DFT results

With B3LYP-D4/C-PCM, we obtain for the second transition state in the aqueous cleavage of the Si-Ge bond of Si(GeH3)(OH)2-GeH3 (a cluster model of SiGe) by HF (3 further explicit waters, etchant at 1 mol/L, associative path; at this point: Si-Ge breaks) (remark: the vibrations don't confirm a saddle) a length of the Si–Ge bond to the leaving group of 3.274 Å and an imaginary-mode frequency νi (magnitude) of 7 cm-1.

Calculations on the gas-phase dissociative ionization e⁻ + Ru(PhEt) → Ru⁺ + PhEt + 2 e⁻ (PhEt: ethylbenzene) with r²SCAN-D4//ωB97X-D3(BJ) (remark: not checked against measurements; an atom's spin-orbit lowering may be too small) yield a reaction threshold energy from thermochemistry at 0 K of 9.44 eV.

Calculations on Re_Mo+V_Te defect complex in free-standing 2H-MoTe2 single layer with HSE06 (remark: not checked against measurements) yield a binding energy of the complex (neutral pair from neutral constituents, positive if bound) of 0.51 eV.

Calculations on the reaction CH4* → CH3* + H* on Hf/N-terminated HfN(100) with harmonic transition-state theory on RPBE//rev-vdW-DF2 (remark: the program warned about an electronic state; the reactant is unbound in this method, so this means little) yield a base-10 logarithm of the forward reaction rate constant in s⁻¹ at 200 °C of -1.9, a base-10 logarithm of the forward reaction rate constant in s⁻¹ at 300 °C of 0.5 and a base-10 logarithm of the forward reaction rate constant in s⁻¹ at 400 °C of 2.1.

With ωB97M-V//ωB97X-D3(BJ), we obtain for gaseous IrF(NH2) (name: amidofluoroiridium) (remark: not checked against measurements; a ground state's spin is unsure; spin-contaminated) an electron affinity (vertical) of 1.48 eV.

Calculations on Ca-doped antipolar orthorhombic Pbca Hf0.5Zr0.5O2 with 9.38% Ca on the cation sites and 4.69% charge-compensating O vacancies on the O sites (zero stress, one Zr15Hf14Ca3O61 special quasirandom structure (SQS)) with r²SCAN+rVV10 yield an effective number of nearest neighbors of O of 3.4 and an average first-shell bond length of O of 2.141 Å.

Calculations on the reaction O-Si(nPr)Cl2* + H → O-SiCl2* + C3H8 (ligand's removal by a hydrogen atom; following O-H* + Si(nPr)Cl3 → O-Si(nPr)Cl2* + HCl; the grafted Si is bonded to one O of the surface) on α-cristobalite SiO2(101) with 4.9 Q3 silanols (single Si-OH) per nm² (1.63 nm² supercell) with ωB97M-V//r²SCAN+rVV10 with a CCSD(T) cluster correction (remark: not checked against measurements) yield a forward reaction barrier from the adsorbed state of 1.26 eV, a TS energy vs. separated reactants of 1.34 eV, a reverse activation barrier with an intermediate as starting state of 1.93 eV and an overall activation energy, largest rise from any state to a later one, with desorption included of 1.34 eV.

Calculations on CH3OH(ads) → CH3(ads) + OH(ads) on IrSi(011) with Si termination, axes b < a < c with RPBE//rev-vdW-DF2 yield a transition-state energy relative to the adsorbed reactant of 1.16 eV and a transition-state energy relative to the gas-phase reactant of 0.77 eV.